{"formula": "amorphous HfO2 network", "case": "one triplet O2 molecule, at one cell's bottleneck, in a ring of 4 Hf and 4 O atoms, centred 1.64 Å from the nearest atom of the undisturbed glass, closest contact O to O 2.11 Å, at the transition state", "xc": "r2SCAN+rVV10", "remark": "a learned potential made the glass; bonds of the glass change; the search can miss sites where the gas takes an electron or reacts; for the intact gas, which may also react with the glass; the gas is partly an ion, which semilocal DFT favours; some of the gas's spin passes to the glass; a lower path may be missing", "net charge of the molecule from Bader analysis [e]": -0.54, "ratio of the molecule's spin magnetic moment to its gas-phase value": 0.70, "guest molecule bond length [angstrom]": 1.304, "largest shift in position of a host atom [angstrom]": 1.19, "energy cost of deforming the glass [eV]": 1.90}